Calculated properties

amorphous InZnO_x (In/Zn = 1/5), Zn atom (bonded to 4 O; 3.38 Å from the defect) at an O vacancy (charge 0; the missing O was bonded to 1 In and 3 Zn; nearest metals Zn at 1.3 Å, Zn at 1.5 Å, Zn at 2.1 Å, In at 2.6 Å and In at 3.4 Å) / HSE06 on r2SCAN geometries (remark: such values missed their lab check; a learned potential made the glass; includes a lasting rearrangement of the glass) / ⁶⁷Zn NMR quadrupolar coupling parameter C_Q: 13.9 MHz
α-quartz silicon(IV) oxide (#154), defect pair of carbon substituting for silicon and lithium in an interstitial position, charge 0, spin 1/2, about C1 symmetry, nucleus: O with 1 C at 1.32 Å and 1 Si at 1.61 Å, 1.32 Å from the atom with the most spin / HSE06 / atomic p spin population ρ_p (PAW sphere): 0.062 electrons
rock salt magnesium monoxide, boron substituting for oxygen, charge state 0, 3 unpaired spins, defect concentration 1e20 cm⁻³, at 300 K in the relaxation time approximation / r2SCAN + T-matrix and Boltzmann transport (remark: this method missed its lab check; leaves out scattering by the defect's spin or reorientation) / 50% accumulation frequency of the lattice thermal conductivity: 5.9 THz / phonon mean-free-path threshold below which 50% of heat conduction occurs: 39 nm
reaction Al(C2H5)3* + Ti(CH3)Cl3* → Al(C2H5)3Cl* + Ti(CH3)Cl2* on the Al-terminated Al3Ti(110) surface / harmonic transition-state theory on optB88-vdW//rev-vdW-DF2 (remark: the same calculation in rev-vdW-DF2 missed its lab check on barriers; the path's real top is probably higher; only an estimate, as no saddle converged; a reactant or product has no intact minimum) / 300 °C reverse rate constant per site at unit coverages, log10(k/s⁻¹): 6.8
AlN(0001)-2x2 (clean, with Al adatoms), reaction AsH3(g) → AsH2* + H* (dissociative adsorption; AsH2 goes to the Al rest atom and H to the Al adatom) at an adatom and the nearest rest atom (bare Al and bare Al), computational cell spanning 1.00 nm^2 / HSE06-D3(BJ)//r2SCAN+rVV10 (remark: r2SCAN+rVV10 missed its lab check on barriers; one fragment hasn't reached its own site; other bonds change too) / reverse barrier: 1.53 eV
RhSi (rhodium monosilicide) (#198), B20 structure, loaded in tension along [100] under uniaxial stress / r²SCAN / lateral strain ε_lat parallel to [010] at 6.2% axial extension: -1.8 % / lateral strain ε_lat parallel to [010] at 7.5% axial extension: -2.0 %
amorphous In-Ga-Zn-O (In:Ga:Zn = 2:1:2), Zn atom (bonded to 4 O; 2.45 Å from the defect) at an O vacancy (charge +2; the missing O was bonded to 1 In and 3 Zn; nearest metals Zn at 1.9 Å, Zn at 2.4 Å, Zn at 2.4 Å, In at 2.6 Å and Zn at 3.1 Å) / HSE06 on r2SCAN geometries (remark: such values missed their lab check; a learned potential made the glass) / ⁶⁷Zn NMR quadrupolar coupling parameter C_Q: -20.6 MHz
monoclinic HfO2 (P21/c), Nb on Hf's site next to Sc on Hf's site, charge +1, spin 1/2, about C1 symmetry, nucleus: O with 3 Hf at 2.03 to 2.16 Å, 2.83 Å from the atom with the most spin / DD-PBE0 on HSE06 geometries / isotropic hyperfine interaction with the oxygen-17 nucleus: -5.87 MHz / anisotropic ¹⁷O hyperfine coupling constant b (A∥ = a + 2b): -7.25 MHz / ¹⁷O nuclear quadrupole coupling e²Qq/h: -1.07 MHz / integrated spin magnetization in the atom's Voronoi volume: 0.041 electrons
thermal ALD of Ni2Al3 on Al-terminated Ni2Al3(10-11) from Ni(CH2CHCH2)Cp, then Al(C2H5)3, doses: 10 Pa for 2 s then 100 Pa for 10 s, with 5 s purges / a mean-field microkinetic model on optB88-vdW//rev-vdW-DF2 (worse than guessing on published processes) (remark: this model missed its lab check; growth from the precursor alone may be false; the model has no sink for the precursor's carbon, so any that stays limits growth; no growth of Ni2Al3, with solid C favoured; that may be false, as this functional puts deposition too far uphill) / net per-cycle Al growth at 100 °C: 0.00 atoms/nm² / net per-cycle Ni growth at 100 °C: 0.00 atoms/nm²
cyclo-CCCHCHCHCH/Ti5Si3(0001) (Si/Ti termination) / r2SCAN+rVV10//rev-vdW-DF2 (remark: the same calculation in rev-vdW-DF2 missed its lab check; run without spin, with rev-vdW-DF2's change with spin added; the program warned about an electronic state) / formation energy ΔE_f with respect to gaseous CH4 and H2: 5.70 eV
NiSi2 (nickel disilicide) (#225), scandium substituting for nickel / r²SCAN / Bader charge on Sc: 1.30 e / magnetic moment on the Sc atom: 0 Bohr magnetons / Ω_rel: 21.8 Å^3 / minimum Sc-Si distance: 2.56 angstrom
beta-gallium sesquioxide, potassium substituting for gallium, charge +2, spin 2, on the Ga site with 4 O at a mean 1.84 Å, about C1 symmetry, nucleus: O with 3 Ga at 1.86 to 2.01 Å, 5.29 Å from the atom with the most spin / PBEsol on HSE06 geometries (remark: a lower, rearranged state exists; the ground state is unsure) / isotropic hyperfine interaction with the oxygen-17 nucleus: -7.73 MHz / anisotropic ¹⁷O hyperfine coupling constant b (A∥ = a + 2b): -15.2 MHz / ¹⁷O nuclear quadrupole coupling e²Qq/h: 2.88 MHz / integrated spin magnetization in the atom's Voronoi volume: 0.383 electrons